Simulation summary

With r2SCAN, we obtain for rhombohedral Ba3Sc4O9 (space group No. 148) an a-axis thermal pressure coefficient at 300 K of 4.1 MPa/K, a compressive thermal stress along b per unit temperature rise in a fixed cell at 300 K of 4.1 MPa/K and a thermal pressure slope ∂Pth/∂T along c at 300 K of 3.9 MPa/K.
With r2SCAN, we obtain for orthorhombic MoCr2Si6 (space group No. 21) (at 600 K) a κL along a of 8.3 W/m-K, a lattice contribution to the b-axis thermal conductivity of 8.8 W/m-K and a κ_lat (c axis) of 10 W/m-K.
With r²SCAN+rVV10 and r²SCAN, we obtain for rhombohedral TeSe2O6 (space group No. 146) a Tr(ε∞)/3 of 4.92.
Calculations on erbium cobaltite perovskite (at 300 K) with r²SCAN+U yield a phonon thermal conductivity of 11 W/m-K, an isotopically pure lattice thermal conductivity of 11 W/m-K, a polycrystalline lattice thermal conductivity (100 nm grain size) of 6.3 W/m-K, a lattice contribution to the thermal diffusivity of 3.6 mm²/s, a heat capacity at constant volume (Cv) of 3.07 MJ/(m³ K) and a heat-capacity-weighted anharmonic linewidth (% of frequency) of 1.3.